First-principles data

Crystal  Symmetry  Functional  Result
C10H6CuN4NiS4  P42/mmc  r²SCAN+rVV10  Cu-site V_zz -2.59 ×10²¹ V/m²; Cu-site field-gradient asymmetry parameter 0.00; magnitude of the Cu quadrupole coupling constant 13.8 MHz; highest pure quadrupole resonance frequency of copper 6.89 MHz; Ni-site V_zz -16.5 ×10²¹ V/m²; Ni-site field-gradient asymmetry parameter 0.24
RbNbO3  P4mm  r²SCAN shifted to the HSE06 gap  lowest photon energy with direct absorption coefficient α_dir ≥ 1 μm⁻¹ 4.07 eV; theoretical offset of the absorption onset above the band gap 1.01 eV; lowest photon energy with direct absorption coefficient α_dir ≥ 10 μm⁻¹ 4.13 eV; direct-transition absorption coefficient α(589 nm) 0.00 per μm; photovoltaic efficiency limit of a 0.5 μm film from direct optical transitions 0.0 %